Within r²SCAN+rVV10, LiTl2PS4 (No. 70) is found to have a mean electron mass of 0.83 m_e.
Within DFT (r2SCAN), Zr4PtAg (P4/mmm) is found to have a volume of 20.7 Å³/atom.